Calculated properties

r2SCAN on HSE06 geometries gives the Zr_Al-Zr_Al complex in aluminum nitride AlN (charge -1, spin 1/2, about Cs symmetry, nucleus: Zr with 5 N at 2.11 to 2.62 Å, part of the defect and with the most spin) (remark: not checked against measurements) a quadrupole coupling eQVzz/h of ⁹¹Zr of 29.1 MHz.
RPBE on rescaled PBEsol geometries predicts that the (320) surface of Rh [Fm-3m] (unreconstructed, vicinal to (110)) (remark: not checked against measurements) has a work function of 4.4 eV. In the lab, Rh (Fm-3m) shows a work function of 4.65 eV.
ωB97X-D3(BJ) predicts that the gas-phase TS for protolytic formation of Ga(CH3)F2 from Ga(CH3)2F and HF with release of CH4 (reaction path with spin multiplicity 1) has a magnitude of the imaginary frequency of 1039 cm-1 and a total Hirshfeld charge on the first reactant's atoms of 0.09 e.
r²SCAN predicts that the point defect Nb_Si in orthorhombic titanium silicide TiSi [Pnma, orthorhombic] has a Bader charge of Nb of -0.25 e, a magnetic moment of Nb of 0 μB, a relaxation volume of 9.6 Å³, a shortest Nb-Ti distance of 2.53 Å and a shortest Nb-Si distance of 2.58 Å.
ωB97X-D3(BJ) gives the product complex of the gas-phase ligand exchange RhCl3 + SiH2I2 → RhCl2I + SiH2ClI (singlet) a total Hirshfeld charge on the first reactant's atoms of -0.21 e.
r2SCAN+rVV10 predicts that the band of the C-C stretch of CH bonded to two C and Ru (mixed with the C-C stretch of CH bonded to two C; the lower in wavenumber of 2 such; one mode per cell) at the reacting site before the step C5H5* + H* → CpH (earlier: CpH dissociates at a bond to H) on Ru(0001) with no preadsorbed species (A_cell = 1.0 nm²) (remark: such values missed their lab check in r2SCAN+rVV10) has a harmonic wavenumber of 1012 cm-1 and a harmonic wavenumber with D in place of H of 968 cm-1.
HSE06 gives Sn on Hf's site in HfSiO4 [I41/amd] (charge -1, spin 1/2, about D2d symmetry, nucleus: Si with 4 O at 1.61 to 1.63 Å, 3.02 Å from the atom with the most spin, mean of 2 alike) (remark: this charge is never the stable one; the isotropic part lacks core polarization) an isotropic ²⁹Si hyperfine coupling a of 2.95 MHz and an axial ²⁹Si hyperfine coupling b (A∥ = a + 2b) of -0.77 MHz.
rev-vdW-DF2 gives the reaction BH3* → BH2* + H* on Mo(110) precovered with 10.7 O per nm² (1.12 nm² cell) (remark: this method missed its lab check on clean surfaces' barriers; the layer rearranges into a higher form than its reference, and a lower one may exist; the layer has a lower arrangement that the search missed) an activation barrier from the adsorbed reactant of 0.15 eV.